TaNb$_{3}$Pd$_{8}$ (Immm, #71) / GGA-PBEsol (remark: doubtful: it relaxed to a cell whose proportions differ from the given one's by over 8%) / E$_{form}$ -0.41 eV/atom
SrGe$_{2}$ (R$\bar{3}$m, #166) / DFT-LDA (remark: doubtful: it includes the strain energy of another functional's geometry) / E$_{form}$ -0.54 eV/atom
In$_{6}$PAs$_{4}$Sb (P3m1, #156), Pb$_{\mathrm{In}}$ center (site 4 of 6), substituted fraction x = 1/18 / r²SCAN / unit-cell parameter a 4.370 Å / length of lattice vector c 21.39 Å / ⟨d$_{NN}$⟩ (dopant site, 4-fold coordination) 2.831 Å / volumetric strain based on volume per atom 1.205 %
Ag$_{5}$Al$_{2}$ (P$\bar{1}$, #2), In$_{\mathrm{Al}}$ center, substituted fraction x = 1/8 / HSE / substitution energy E$_{sub}$ 0.09 eV
Ti$_{2}$ZnN (Cmcm, #63) / rVV10 / average DOS within approximately ±0.2 eV of the Fermi level 0.592 states/eV per atom
In2MnHfTiS6 (C2) / r²SCAN / E$_{form}$ -1.20 eV/atom
Zr$_{5}$Pb$_{3}$ (P6$_{3}$/mcm, #193), Hf$_{\mathrm{Zr}}$ center (8-fold site), substituted fraction x = 1/20 / r²SCAN / average DOS within approximately ±0.4 eV of the Fermi level 0.641 states/eV per atom
(110)-oriented Mg$_{2}$Rh$_{3}$In surface (P4/mmm, #123), 6.6 Å thin film / r²SCAN / surface energy σ 1.67 J/m^2
TaPtS$_{2}$Se$_{2}$, Cl$_{\mathrm{Se}}$ center (next to 2 Pt and 1 Ta) in a sheet, with 6.25% chlorine / GGA-PBEsol / work function Φ 4.85 eV
RaPbTeO6 (P312), (11-20) surface, 5.5 Å film / GGA-PBEsol / surface energy σ 0.78 J/m^2
(010)-oriented K$_{2}$PdF$_{3}$Br surface (Amm2, #38), 14.8 Å thin film / HSE / computed VBM–CBM gap 2.48 eV
TiTa2Si2 (P4/mbm), Sb substituting for Si, 1 in 12 / HSE / substitution energy E$_{sub}$ 2.76 eV
Ru$_{2}$CuAl$_{3}$ (P4/nmm, #129), neutral V$_{\mathrm{Al}}$ center (8-fold site), supercell of 24 atoms / r2SCAN+SOC / average DOS within approximately ±0.4 eV of the Fermi level 0.362 states/eV per atom
PtSTe (P2$_{1}$/m, #11) / GGA-PBEsol / unit-cell parameter a 5.025 Å / lattice parameter b 3.828 Å / length of lattice vector c 6.585 Å
CrB-type ScGa / r²SCAN / average DOS within approximately ±0.2 eV of the Fermi level 0.769 states/eV per atom / mean Fermi velocity ⟨v$_{F}$⟩ 3.233 10⁵ m/s
Sc2TeSe (P63/mmc), (11-20) surface, 5.8 Å film / r²SCAN / average nearest-neighbor distance 2.646 Å / z$_{max}$ − z$_{min}$ of the slab's atomic positions 4.493 Å / shortest interatomic distance d$_{min}$ 2.547 Å
Pb$_{5}$HgTe$_{6}$ (C2/m, #12) / GGA-PBEsol / modulus of rigidity (Hill average) 15.67 GPa / VRH-averaged elastic modulus E 42.12 GPa / VRH Poisson's ratio 0.344 / polycrystalline longitudinal sound velocity 2.778 km/s / speed of sound (shear waves, polycrystal) 1.354 km/s / θ$_{D}$^el 142.0 K
Co$_{4}$CuSe$_{8}$ (F$\bar{4}$3m, #216) / PBEsol+DMFT / computed VBM–CBM gap 0.00 eV
ZrTaC (P2/m, #10) / DFT-LDA / average DOS within approximately ±0.4 eV of the Fermi level 0.677 states/eV per atom
ZrNb2VN4 (Pmm2) / r²SCAN / average DOS within approximately ±0.4 eV of the Fermi level 0.391 states/eV per atom
(010)-oriented BaIn$_{4}$Sb$_{2}$ surface (C2/m, #12), 12.7 Å thin film / HSE / work function Φ 3.81 eV
RbK2P (Fm-3m), (110) surface, 14.0 Å film / r2SCAN+SOC / surface energy σ 0.33 J/m^2
VNb$_{4}$O$_{12}$ (P1, #1), neutral F$_{\mathrm{i}}$ center, supercell of 34 atoms / HISS (remark: doubtful) / computed maximum bandgap in the neighbourhood of the Fermi energy 3.534 eV
Hg$_{3}$Zn$_{3}$SeTe$_{5}$ (Pm, #6), Ga$_{\mathrm{Hg}}$ center (site 3 of 3), substituted fraction x = 1/6 / PBEsol+D3(BJ) (remark: doubtful: it includes the strain energy of another functional's geometry) / substitution energy E$_{sub}$ 0.16 eV
(100)-oriented IrB surface (Cmcm, #63), 4.0 Å thin film / GGA-PBEsol / computed VBM–CBM gap 0.00 eV
(100)-oriented HfPd$_{2}$Si$_{2}$ surface (I4/mmm, #139), 3.9 Å thin film / PBEsol+DMFT / computed VBM–CBM gap 0.00 eV
Pd$_{7}$Cu$_{5}$ (C2/m, #12) / MEAM (force field) / cell volume per atom 13.0 Å3/atom
Co$_{3}$Cu$_{3}$Sn$_{2}$ (Pmmm, #47) / PET-OMat-S (machine-learned potential) / cell volume per atom 13.5 Å3/atom
Ag$_{4}$Zn$_{2}$Al (Cmmm, #65), Si$_{\mathrm{Al}}$ center, substituted fraction x = 1/4 / GGA-PBEsol (remark: doubtful) / substitution energy E$_{sub}$ 0.57 eV
Rb$_{2}$SeBr$_{4}$ (I4/mmm, #139), I$_{\mathrm{Br}}$ center, substituted fraction x = 1/16 / GGA-PBEsol / substitution energy E$_{sub}$ 0.35 eV
Ba$_{2}$Au (I4/mmm, #139) / r2SCAN+SOC / average DOS within approximately ±0.4 eV of the Fermi level 0.889 states/eV per atom
Ca$_{3}$Mg$_{2}$Ga$_{4}$ (C2/m, #12), neutral V$_{\mathrm{Ca}}$ center (11-fold site), relative to the pure elements, supercell of 27 atoms / r²SCAN / E$_{f}$ 2.27 eV